{"formula": "rammelsbergite (nickel diarsenide)", "case": "(010) slab, 11.5 Å thick film", "xc": "GGA-PBE", "remark": "doubtful: it includes the strain energy of another functional's geometry", "surface formation energy [J/m^2]": 0.91}
{"formula": "chalcopyrite CuInSe2", "sg": "I-42d", "xc": "LDA", "formation energy from the elements [eV/atom]": -0.42, "measured": "formation enthalpy -200 kJ/mol"}
{"formula": "ordered Ta0.5Nb0.5WSe4", "sg": "Pmm2", "xc": "rev-vdW-DF2", "formation energy from the elements [eV/atom]": -0.69}
{"formula": "Heusler VMn2Al", "sg": "Fm-3m", "xc": "GGA-PBE", "remark": "doubtful", "electronic DOS in a window of about ±0.2 eV centered on the Fermi energy [states/eV per atom]": 0.704, "avg. Fermi velocity vF [10⁵ m/s]": 2.219, "spin polarization around the Fermi energy [%]": -93.73, "maximum site-projected spin moment [μB]": 1.356, "measured": "ordered moment 1.5 μB (L21, for Mn, 298 K, neutron powder diffraction)"}